DFT results

Ca2ScPd4Ge3 (P-4m2, no. 115)
functional: DFT (LDA)
remark: doubtful: it includes the strain energy of another functional's geometry
ΔH_f: -0.80 eV/atom

Ba2AuAg3Pb4 (P-4m2)
functional: DFT (r2SCAN)
ΔH_f: -0.38 eV/atom

ordered In0.5Ga0.5As (P3m1, no. 156)
functional: optB88-vdW
ΔH_f: -0.26 eV/atom

PtZrVTe6 (Cm, no. 8)
functional: PET-OMat-S (machine-learned potential)
remark: doubtful: it includes the strain energy of another functional's geometry
ΔH_f: -0.50 eV/atom

L12 VRh3
functional: OFR2
ΔH_f: -0.40 eV/atom

CoPtAl2 (P1, no. 1)
functional: DFT (r2SCAN)
remark: doubtful: it includes the strain energy of another functional's geometry
ΔH_f: -0.76 eV/atom

Hf5Se4 (I4/m)
functional: DFT-PBEsol
ΔH_f: -1.03 eV/atom

EuOH (R-3m, no. 166)
functional: SevenNet-l3i5 (machine-learned potential)
ΔH_f: -1.66 eV/atom

Mg3HfRh8 (P3m1)
functional: MACE-MPA-0 (machine-learned potential)
ΔH_f: -0.40 eV/atom

CuZrF6 (copper(II) hexafluorozirconate) (P-3, no. 147)
functional: DFT-PBEsol
ΔH_f: -2.78 eV/atom

CoIrAg14 (Cmmm, no. 65)
functional: PET-OMat-S (machine-learned potential)
ΔH_f: 0.17 eV/atom

V2GaSi (P63/mmc)
functional: PET-OMAD-S (machine-learned potential)
ΔH_f: -0.01 eV/atom

CsCdBiBr6 (P312, no. 149)
functional: hybrid DFT (HSE06)
ΔH_f: -1.21 eV/atom

Ti6P2O (C2/m, no. 12)
functional: DFT-PBEsol
ΔH_f: -1.42 eV/atom

ScIr2Hf (Fm-3m, no. 225)
functional: PET-OMat-S (machine-learned potential)
ΔH_f: -0.98 eV/atom

ordered SrPdSi0.5Ge2.5 (Amm2, no. 38)
functional: DFT-PBEsol
ΔH_f: -0.60 eV/atom

ScGaWO6 (P-31c, no. 163)
functional: vdW-DF-cx
remark: doubtful: it includes the strain energy of another functional's geometry
ΔH_f: -2.68 eV/atom

Ru9O10 (P-1)
functional: DFT-PBEsol
ΔH_f: -0.31 eV/atom

Ti2MoGe2 (P4/mbm, no. 127)
functional: PET-OMAD-S (machine-learned potential)
ΔH_f: -0.64 eV/atom

RaFe2Bi2 (I4/mmm, no. 139)
functional: DFT-PBEsol
ΔH_f: 0.05 eV/atom

KB2AsO6 (R-3, no. 148)
functional: RPA@r2SCAN
ΔH_f: -2.16 eV/atom

UNi2Ge2 (I4/mmm)
functional: DFT-PBEsol
ΔH_f: -0.39 eV/atom

ordered HfSe1.75Te0.25 (P3m1, no. 156)
functional: MACE-MPA-0 (machine-learned potential)
remark: doubtful: it includes the strain energy of another functional's geometry
ΔH_f: -1.28 eV/atom

Sc2In3AlN6 (P3m1)
functional: MS2
remark: doubtful: it includes the strain energy of another functional's geometry
ΔH_f: -0.73 eV/atom

CuTlTe2 (P-4m2)
functional: MACE-MPA-0 (machine-learned potential)
ΔH_f: -0.16 eV/atom
experimental value: CuTlTe2 (phase not stated): formation enthalpy -72.6 kJ/mol (298 K, EMF)

ZrGaNi6 (P4/mmm)
functional: AM05
remark: doubtful: it includes the strain energy of another functional's geometry
ΔH_f: -0.39 eV/atom

Mn3AsCl2Br (Pm)
functional: MACE-MPA-0 (machine-learned potential)
ΔH_f: -0.62 eV/atom

C7H7NO2S4 (P21/c, no. 14)
functional: r2SCAN+rVV10
remark: doubtful: it includes the strain energy of another functional's geometry
ΔH_f: -0.22 eV/atom

CaC2 (calcium carbide) (P42/mnm, no. 136)
functional: PET-OMat-S (machine-learned potential)
ΔH_f: -0.03 eV/atom
experimental value: CaC2 (C11, I4/mmm): formation enthalpy -59.8 kJ/mol, or -0.207 eV/atom (298 K)

Mg2Hg3ZnS6 (P3m1, no. 156)
functional: hybrid DFT (HSE06)
ΔH_f: -0.76 eV/atom

Na2SnBr4 (Cmmm)
functional: DFT (r2SCAN)
ΔH_f: -1.48 eV/atom

Na2SiS3 (C2/m, no. 12)
functional: DFT (r2SCAN)
ΔH_f: -1.17 eV/atom